[WC] magnesium zinc selenide MgZnSe2 [Cm, #8] (remark: doubtful: it includes the strain energy of another functional's geometry): relative energy vs. Pmc21 ordering = 6.445 meV per atom